Computed values

r2SCAN+U gives cubic Rb2KFeF6 a pressure coefficient of the band gap dE_g/dP of -16.7 meV/GPa, a calculated ∂Eg/∂(ln V) of 0.70 eV, a calculated direct band gap deformation potential ∂Eg,dir/∂ln V of -2.13 eV, a volume dependence of the magnetic moment, ∂ln m/∂ln V of 0.00 and a bulk modulus B of 42.0 GPa.

r2SCAN meta-GGA gives orthorhombic NiPd6Cu2 (Fmmm, #69) a V/N of 14 A^3/atom.

r2SCAN meta-GGA predicts that rhombohedral silver tantalate (AgTaO3) (R-3, #148) has a ΔE_hull of 23 meV per atom, an E_coh of 6.08 eV/atom, a D_calc of 8.23 g/cm³ and a formation energy with SOC of -2.204 eV/atom. In experiments on AgTaO3 (perovskite type), the density is 9.244 g/cm³ (X-ray cell volume).

r2SCAN+rVV10 gives orthorhombic Ba2SnGeSe5 (Cmc21, #36) an average net Bader charge per Ba atom of 1.45 e, an average net Bader charge per Sn atom of 1.00 e, an average net Bader charge per Ge atom of 0.87 e and an average net Bader charge per Se atom of -0.95 e.

r2SCAN+rVV10 gives SbClF8 (P-1) a ΔE_hull of 0.0 meV per atom, an E_coh of 2.93 eV/atom, a D_calc of 3.67 g/cm³ and a formation energy with SOC of -1.803 eV/atom. Measurements on it find a density of 3.28 g/cm³ (single crystal, X-ray density, X-ray diffraction).

r2SCAN meta-GGA gives Zr2AuZn2 (P4/mbm) a L* value of 78, a color coordinate a* of 0.00, a CIE b* of 3 and a chroma C* of 3.

r2SCAN meta-GGA predicts that MgP2O6 (C2/c) has a K/μ of 1.47, a longitudinal speed of sound of 6.69 km s⁻¹, a shear wave velocity of 4.00 km s⁻¹, a mean acoustic wave velocity of 4.42 km s⁻¹, a Debye temperature TD of 579 K and a glass limit of κ_lat of 1.6 W m-1 K-1.

r2SCAN meta-GGA predicts that tetragonal Ca2Cu6P5 (I4/mmm, #139) has a bulk modulus B of 107 GPa.

r2SCAN meta-GGA gives monoclinic AuP2 (C2/c, #15) a reflectance at a wavelength of 450 nm of 46 %, a reflectance at a wavelength of 550 nm of 40 %, a reflectance at a wavelength of 633 nm of 33 % and a reflectance at a wavelength of 650 nm of 33 %.

r2SCAN meta-GGA gives orthorhombic MgNiIn4 (Cmcm, #63) a Vzz(Mg) of 1.54 ×10²¹ V/m², a Mg quadrupolar asymmetry parameter ηQ of 0.04, a magnitude of e²qQ/h at the Mg site of 7.39 MHz, a highest nuclear quadrupole resonance frequency of magnesium of 2.22 MHz, a Vzz(Ni) of -0.88 ×10²¹ V/m² and a Ni quadrupolar asymmetry parameter ηQ of 0.67.

r2SCAN shifted to the HSE06 gap predicts that monoclinic Ag5Hg4P8Cl5 (C2/m, #12) has a static index of refraction (electronic only) of 2.67, an electronic dielectric constant of 7.14, an index of refraction at 589 nm of 2.92, a birefringence Δn at long wavelengths of 0.220, a birefringence Δn at 589 nm of 0.351 and a direct optical absorption onset E_onset at 1 μm⁻¹ of 2.55 eV.

r2SCAN meta-GGA gives Li8NpS6 (R-3) an effective mass of conduction electrons within the a–b plane of 8.7 m₀ and an electron m* (∥ c) of 3.1 m₀.

r2SCAN meta-GGA gives orthorhombic RbNaNiAs2 (Cmcm, #63) a Vzz(Rb) of -2.81 ×10²¹ V/m², a Rb quadrupolar asymmetry parameter ηQ of 0.25, a magnitude of e²qQ/h at the Rb site of 9.08 MHz, a highest nuclear quadrupole resonance frequency of rubidium of 4.58 MHz, a Vzz(Na) of 0.56 ×10²¹ V/m² and a Na quadrupolar asymmetry parameter ηQ of 0.72.

r2SCAN+U predicts that trigonal GdCoTeO6 (P-31c, #163) has a tellurium 5s occupation number per atom of 0.7, a tellurium 5s band centre (filled states only, valence band top at zero) of -9.42 eV, a tellurium 5p occupation number per atom of 1.2, a tellurium 5p band centre (filled states only, valence band top at zero) of -5.59 eV, an oxygen 2p occupation number per atom of 5.0 and an oxygen 2p band centre (filled states only, valence band top at zero) of -2.78 eV.

r2SCAN meta-GGA predicts that monoclinic K2TiSi6O15 (P21, #4) has a Si–O nearest-neighbor distance of 1.58 Å, a Ti–O nearest-neighbor distance of 1.91 Å and a K–O nearest-neighbor distance of 2.66 Å.

r2SCAN+rVV10 gives monoclinic Tl2BaPbCl6 (P21/c, #14) a ΔE_hull of 75 meV per atom, an E_coh of 3.56 eV/atom, a D_calc of 4.98 g/cm³ and a formation energy with SOC of -1.697 eV/atom.

r2SCAN meta-GGA predicts that tetragonal La2Pt4AuSb3 (P-4m2, #115) has a Pt–Sb nearest-neighbor distance of 2.56 Å, a Pt–Au nearest-neighbor distance of 2.67 Å and a La–Pt nearest-neighbor distance of 3.47 Å.

r2SCAN meta-GGA predicts that orthorhombic In2Ga4Al (Cmmm, #65) has a heat of formation of 0.1 eV/atom.

r2SCAN+U+rVV10 predicts that orthorhombic CoMn2O6 (Cmce, #64) (remark: elastically unstable) has an elastic stiffness constant C11 of 355 GPa, an elastic stiffness constant C12 of 77.7 GPa, an elastic stiffness constant C13 of 25.5 GPa, an elastic stiffness constant C22 of 353 GPa, an elastic stiffness constant C23 of 9.8 GPa and an elastic stiffness constant C33 of 46.1 GPa.

r2SCAN+U predicts that Cr3Ti3Nb2O16 (P1) has an elastic stiffness constant C24 of 3.6 GPa, an elastic stiffness constant C25 of -5.3 GPa, an elastic stiffness constant C26 of -12.1 GPa, an elastic stiffness constant C34 of 5.7 GPa, an elastic stiffness constant C35 of 0.0 GPa and an elastic stiffness constant C36 of -2.0 GPa.

r2SCAN meta-GGA gives La5Mg4Zn (P4/mmm) a calculated energy gap of 0.0 eV.

r2SCAN+rVV10 predicts that triclinic C12H22O6Zn (P-1, #2) has an oxygen 2p occupation number per atom of 4.8 and an oxygen 2p band centre (filled states only, valence band top at zero) of -3.88 eV.

r2SCAN meta-GGA predicts that Co3Ni8 (C2/m) has a V/N of 11 A^3/atom.

r2SCAN+rVV10 gives triclinic C20H14BrClN2O2 (P-1, #2) a mh* along a of 11 m₀.

HSE06 hybrid DFT gives tetragonal FeAl3Si2 (I4cm, #108) a calculated energy gap of 0.0 eV.

r2SCAN meta-GGA predicts that Cu6AuZn12 (R-3) has a density of states at the Fermi energy of 0.23 per eV per atom.

r2SCAN+rVV10 shifted to the HSE06 gap gives Al4SnSe7 (Pmn21) a direct optical absorption onset E_onset at 1 μm⁻¹ of 3.31 eV, a calculated absorption onset relative to the band gap of 0.24 eV, a direct optical absorption onset E_onset at 10 μm⁻¹ of 3.50 eV, a direct absorption coefficient at 589 nm of 0.00 per μm and a η_max of an ideal 0.5 μm thick solar cell (direct transitions only) of 2.1 %.

r2SCAN meta-GGA gives tetragonal HfNb2Al2 (P4/mbm, #127) an interband imaginary permittivity ε″ at 0.5 eV of 23, an interband imaginary permittivity ε″ at 0.75 eV of 22, an interband imaginary permittivity ε″ at 1 eV of 22, an interband imaginary permittivity ε″ at 1.25 eV of 19, an interband imaginary permittivity ε″ at 1.5 eV of 17 and an interband imaginary permittivity ε″ at 2 eV of 16.

r2SCAN meta-GGA gives orthorhombic La3Au4Si4 (Immm, #71) a real permittivity ε′ at 633 nm of 5.1 and an optical dielectric constant (imaginary part, 633 nm) of 23.

r2SCAN meta-GGA gives KNd2CuS4 (Cmcm) a potassium 3p occupation number per atom of 6.0, a potassium 3p band centre (filled states only, valence band top at zero) of -13.57 eV, a neodymium 5d occupation number per atom of 1.9, a copper 3d occupation number per atom of 9.7, a copper 3d band centre (filled states only, valence band top at zero) of -1.65 eV and a sulfur 3p occupation number per atom of 4.9.

r2SCAN+rVV10 gives orthorhombic CsLiUSe3 (Cmcm, #63) an electron m* (∥ c) of 3.4 m₀ and an effective mass of electrons along the crystallographic a axis of 9.9 m₀.

HSE06 hybrid DFT gives MgV3I8 (C2/m) a calculated energy gap of 3.7 eV.